compound	symmetry	method	mean interband ε2 from 800 to 2500 nm
Sc3Ir3Ge2Si	P-62m	DFT (r2SCAN)	16
orthorhombic ScRhPdPt	Pmmm	DFT (r2SCAN)	36
monoclinic MgPd2Ag6	C2/m	DFT (r2SCAN)	20
tetragonal TaPd5Ag2	I4/mmm	DFT (r2SCAN)	28